Calculated properties

## β-Ga2O3(100)/Be interface
r2SCAN with HSE06 band edges results
remark: this method failed its lab check
Schottky barrier to the conduction band: -0.21 eV
Schottky barrier to the valence band: 4.40 eV

## film of P63/mmc Ti3SiC2(0001) on I4122 CdAs2(100)
r2SCAN+rVV10 results
closest atomic contact across the interface: 2.50 Å
dipole-induced potential shift at the interface: 1.11 eV

## Pm-3m MgAu(111) on P-3m1 Pr2O3(0001)
r2SCAN+rVV10 results
remark: this method failed a lab check: work of separation
work of separation W_sep: 1.25 J/m2

## film of Fd-3m ZrMo2(111) on Fm-3m Mg2Sn(111)
r2SCAN+rVV10 results
remark: this method failed a lab check: work of separation
work of separation W_sep: 2.66 J/m2

## amorphous Hf0.9Dy0.1O1.95–InP interface
r2SCAN with hybrid band edges results
remark: a learned potential made the glass; this method failed its lab check; 4f levels left out
conduction band offset of Hf0.9Dy0.1O1.95 with respect to InP: 2.571 eV
valence band offset of InP with respect to Hf0.9Dy0.1O1.95: 2.119 eV

## S_Si at the NiSi2(001)/Si(001) interface, at a coverage of 1.69 × 10¹⁴ atoms cm⁻²
DFT-r2SCAN results
remark: a lone dopant may differ; an idealized interface; this method failed its lab check
interfacial segregation energy (Si bulk reference): -0.61 eV
E(solute at interface) − E(solute in bulk NiSi2): -0.64 eV
site energy inside NiSi2 with respect to that inside Si: 0.03 eV
ΔφBn, doped minus clean interface: -0.01 eV

## amorphous SiO2/largely crystalline HfO2 with an oxide layer of 75% Ti and 25% Ho
DFT-r2SCAN results
remark: a learned potential made the glass
ΔVT: -0.212 V
added stack thickness Δt: 2.461 Å
ΔE per cation vs. crystalline oxide: 0.074 eV

## PtSTe/PtTeSe vdW heterojunction
r2SCAN+rVV10 with HSE06 band edges results
remark: this method failed a lab check: barrier for holes
valence band offset of PtTeSe with respect to PtSTe: -0.429 eV

## substitutional Sb on the Si site at the Er3Si5(11-21)/Si(001) interface, at a coverage of 1.69 × 10¹⁴ atoms cm⁻²
DFT-r2SCAN results
remark: a nearly equal site gives another shift; a lone dopant may differ; an idealized interface; this method failed its lab check
total energy with the impurity replacing Si in the interior of Si minus that with it at the main interface site: 1.44 eV
substitutional impurity energy in the seventh atomic plane of silicon, referenced to the principal interface site: 1.31 eV
energy at the substitutional site in the third Si atomic layer relative to the main interface site: 0.94 eV
energy on the substitutional site in the first atomic layer of Si relative to the main interface site: 0.00 eV
E(Si site, Er3Si5 atomic layer 3) − E(main interface site): 0.06 eV
relative energy (Si site in bulk-like Er3Si5 vs. main interface site): 0.40 eV

## Si0.375Ge0.625/Si0.5Ge0.5 on Si(001)
HSE06+SOC results
conduction band offset of Si0.5Ge0.5 with respect to Si0.375Ge0.625: -0.047 eV
valence band offset of Si0.375Ge0.625 with respect to Si0.5Ge0.5: 0.135 eV
computed band gap Eg of Si0.375Ge0.625: 0.693 eV
computed band gap Eg of Si0.5Ge0.5: 0.781 eV

## ZnSe(001)/Ca interface
r2SCAN with HSE06 band edges results
remark: this method failed a lab check: a barrier's change between two contacts on one III–V crystal; this method failed a lab check: a barrier's change between two nitrides or other such compounds on Si or Ge
Schottky barrier to the conduction band: -0.23 eV
Schottky barrier to the valence band: 2.53 eV

## Zn_Ga at the Pd(001)/GaAs(001) interface, at a coverage of 1.56 × 10¹⁴ atoms cm⁻²
DFT-HSE06 results
remark: the reference site may not be converged; an idealized interface; the same calculation in r2SCAN failed its lab check on Si and Ge
E(solute at interface) − E(solute in bulk GaAs): -0.55 eV

## I-42d CuInS2(110) on F-43m GaP(110)
r2SCAN+rVV10 with HSE06 band edges results
remark: this method missed its lab check
conduction band offset of CuInS2 with respect to GaP: -1.11 eV

## ZnS0.25Se0.75/Zn0.125Mg0.875S on GaAs(001)
HSE06+SOC results
conduction band offset of Zn0.125Mg0.875S with respect to ZnS0.25Se0.75: 0.450 eV
valence band offset of ZnS0.25Se0.75 with respect to Zn0.125Mg0.875S: 1.379 eV
computed band gap Eg of ZnS0.25Se0.75: 2.423 eV
computed band gap Eg of Zn0.125Mg0.875S: 4.251 eV

## crystalline Mo3Pd on amorphous HfSiO4 with 2 O/nm² between them
DFT-r2SCAN results
remark: a learned potential made the glass
Φm,vac (separated metal slab): 4.745 eV
unrelaxed W_sep: 1.502 J/m2

## C2/c Bi2Se3O10(110)/C2/c CaAl4O7(11-1) heterostructure
r2SCAN+rVV10 with HSE06 band edges results
valence band offset of Bi2Se3O10 with respect to CaAl4O7: -0.94 eV

## Pm-3m HoMg(100) on Pnma Sb2Se3(100)
r2SCAN+rVV10 with HSE06 band edges results
remark: this method failed a lab check: a barrier's change between two metals on one substrate; 4f levels left out
Schottky barrier to the conduction band: 0.45 eV
Schottky barrier to the valence band: 0.89 eV

## AlN(10-10)/RhGe interface
r2SCAN with HSE06 band edges results
remark: this method failed its lab check
Schottky barrier to the conduction band: 2.60 eV
Schottky barrier to the valence band: 3.01 eV

## film of Fm-3m Cu(100) on P2/c ZnWO4(110)
r2SCAN+rVV10 results
remark: this method failed a lab check: work of separation
work of separation W_sep: 1.14 J/m2

## Cu(001)/Sr-terminated orthorhombic perovskite-type SrZrO3(101)
r2SCAN+rVV10 results
interfacial distance: 2.30 Å

## film of F-43m BN(110) on 1L ZrS2
r2SCAN+rVV10 results
remark: this method missed its lab check
bulk-crystal DC dielectric constant of the film material in the thickness direction: 6.94
bulk high-frequency dielectric constant of the film material along the film normal: 4.47

## P4/nmm WO3(001)/P-3m1 La2O3(01-11) heterostructure
r2SCAN+rVV10 with HSE06 band edges results
valence band offset of WO3 with respect to La2O3: -1.73 eV
conduction band offset of WO3 with respect to La2O3: -5.34 eV

## film of Pm-3m TlCl(100) on Fm-3m SrS(100)
r2SCAN+rVV10 results
work of separation W_sep: 0.26 J/m2
closest atomic contact across the interface: 3.04 Å
dipole-induced potential shift at the interface: 0.06 eV

## PdSe2/PtSe2 vdW heterojunction
r2SCAN+rVV10 with HSE06 band edges results
conduction band offset of PdSe2 with respect to PtSe2: 0.371 eV